| Formula | Space group | Functional | Remark | Highest phonon wavenumber at q = 0 (without LO–TO splitting) [cm⁻¹] |
|---|---|---|---|---|
| BGa$_2$P$_3$ | Cmc2$_1$ | DFT (PBEsol) | without LO-TO splitting | 702 |